Formula, Space group, Case, Functional, Remark, Result
In2TeSe, Cm, -, r²SCAN+D3(BJ), -, cell volume per atom 33.0 A^3/atom
trigonal Ga4TeSe2S, "P3m1, no. 156", "neutral Te vacancy, supercell size: 32 atoms, reference: pure elements", MACE-MPA-0 (machine-learned potential), doubtful: it includes the strain energy of another functional's geometry, E_form 1.36 eV